formula, system, method, remark, free-surface segregation energy of a solute from a substitutional site in bulk Ru to the TaN fracture surface (negative if bound) [eV]
Ta segregated to the coincidence interface between Ru(0001) and N-terminated TaN(0001) in the WC structure, "one solute atom per 1.01 nm², matched at 16:13 surface cells, rotated by 13.9°, TaN strained by 2.2% and 2.2%", r2SCAN, "not checked against measurements; an idealized interface, with no sites tried inside the TaN; the fracture surfaces are metastable", -1.37